DFT results

Crystal & Symmetry & System & Theory & VBM depth below vacuum [eV] \\
\hline
HCdOF & - & slab model of the (010) surface, approximately 11 Å thick, indexed in the unit cell of the ordered structure & mTASK & 6.72 \\
KCNS & - & slab model of the (010) surface, about 13 Å thick, with oxygen in place of the outermost sulfur & HSE06@PBE & 6.39 \\
Tl₃SeF & P2₁/m, no. 11 & (010) surface plane, 6.3 Å thick film & hybrid DFT (HSE06) & 4.64 \\
MgZn₂Te₃ & Cc, no. 9 & (010) surface plane, 19.8 Å thick film & HSE12s & 5.90 \\
TiSiC₂ & Pmc2₁, no. 26 & (110) surface plane, 11.4 Å thick film & WC & 4.33 \\
ordered Mg₀.₅Zn₀.₅O & P4̄m2, no. 115 & (100) surface plane, 8.1 Å thick film & r2SCAN+D3(BJ)-ATM & 5.75 \\
Rb₂PtAs₂ & Cmcm, no. 63 & (100) surface plane, 13.2 Å thick film & DFT (PBEsol) & 2.08 \\
Rb₂CdSnTe₄ & I4̄2m, no. 121 & (100) surface plane, 8.8 Å thick film & HISS & 6.12 \\
Pb₃CdSeTe₃ & Amm2, no. 38 & (010) surface plane, 22.0 Å thick film & DFT (PBEsol) & 4.57 \\
PbAl₂TiO₆ & C2/c, no. 15 & (001) surface plane, 5.5 Å thick film & DFT (PBEsol) & 6.06 \\
CsK₂Br₃ & Immm, no. 71 & (010) surface plane, 13.7 Å thick film & PBEsol+D3(BJ) & 5.82 \\
AgCuIn₂Te₄ & I4̄2m, no. 121 & (100) surface plane, 15.8 Å thick film & DFT (PBEsol) & 5.09 \\
CdI2-type silicon disulfide & P3̄m1, no. 164 & 2D sheet, layer count 2 & rVV10 & 6.62 \\
LaAt₃ & Cmcm, no. 63 & 2D sheet, layer count 2 & r2SCAN+D3(BJ) & 5.65 \\
InGa2AlO6 & R-3 & (11-20) surface, 10.3 Å film & DFT (PBEsol) & 7.37 \\
BaMoO4 & P21/m & (001) surface, 22.4 Å film & hybrid DFT (HSE06) & 6.65 \\